{"formula": "otherwise hydrogen-saturated 2×1 silicon (001) surface", "case": "band of the rock of GeH2 bonded to two Ge (mixed with the motion of the slab's own bonds; rock of GeH3 bonded to Ge; one mode per cell) at the reacting site after the step Ge2H6(g) → Ge2H5* + H* (at the two atoms of one dimer (bare Si and bare Ge)), 2.4 nm² cell", "xc": "DFT (PBEsol)", "remark": "the product may have lower forms; less sure, as it couples to atoms that were held", "harmonic wavenumber [cm-1]": 302}
{"formula": "(101)-oriented alpha-cristobalite SiO2 with 4.9 Q3 Si-OH surface sites per nm²", "case": "band of the Si-O stretch of OH bonded to Si (mixed with the motion of the slab's own bonds; bend of OH bonded to Si; the higher in wavenumber of 2 such; 6 modes per cell) at the reacting site after the step Hf-O-H* + HfCl4 → Hf-O-HfCl3* + HCl (earlier: HfCl4 binds at O-H and loses Cl as HCl, then H2O replaces the grafted group's Cl with OH, releasing HCl (three times)), 1.6 nm² cell", "xc": "DFT (PBEsol)", "remark": "such values missed their lab check in r2SCAN+rVV10; the product may have lower forms", "harmonic wavenumber (intensity-weighted mean) [cm-1]": 960}
{"formula": "Mo(110) covered by half a monolayer of O in 3-fold hollow sites with (2×1) periodicity", "case": "gain peak (mostly the C-H stretch of CH3 bonded to N; the higher in wavenumber of 2 such) in the infrared difference spectrum (after less before, reacting groups only, field normal to the surface, 20 cm-1 line width) of the step SiMe3(NMe2) → SiMe3* + NMe2*, 1.1 nm² cell", "xc": "r²SCAN+rVV10", "remark": "such values missed their lab check in r2SCAN+rVV10; the product may have lower forms", "harmonic wavenumber [cm-1]": 2995}
{"formula": "alpha-gallium nitride", "case": "pair made of an As atom occupying a N lattice site and a P atom occupying a N lattice site, charge +1, C1 symmetry, local vibrational mode: the 3rd highest of 3, mainly a stretch of Ga-P, in a phonon gap", "xc": "r2SCAN meta-GGA", "remark": "its lab check passed, but had no case like this", "harmonic wavenumber [cm-1]": 401}